Calculated properties

We ran DFT (r2SCAN) on CaPd5 (P6/mmm) and found that its per-atom electron population of the occupied Pd(4d) states is 9.4 and its centre of gravity of the occupied Pd 4d states with respect to the Fermi energy is -2.57 eV. We ran DFT (r2SCAN) on LuNiH4 (Cmcm) and found that its per-atom electron population of the occupied H(1s) states is 1.2 and its centre of gravity of the occupied H 1s states with respect to the Fermi energy is -6.71 eV. We ran r2SCAN+rVV10 on Rb2CuVTe4 (Fddd) and found that its per-atom electron population of the occupied Te(5s) states is 1.8, its DOS-weighted average of E − E_VBM over occupied Te 5s states is -10.60 eV, its per-atom electron population of the occupied Te(5p) states is 4.7 and its DOS-weighted average of E − E_VBM over occupied Te 5p states is -2.10 eV. When Ti2SiSb3 (P-4m2) is calculated with DFT (r2SCAN), the per-atom electron population of the occupied Ti(3d) states is 3.1, the centre of gravity of the occupied Ti 3d states with respect to the Fermi energy is -1.78 eV, the per-atom electron population of the occupied Si(3p) states is 2.9, the centre of gravity of the occupied Si 3p states with respect to the Fermi energy is -3.98 eV, the per-atom electron population of the occupied Sb(5s) states is 1.6 and the centre of gravity of the occupied Sb 5s states with respect to the Fermi energy is -9.65 eV.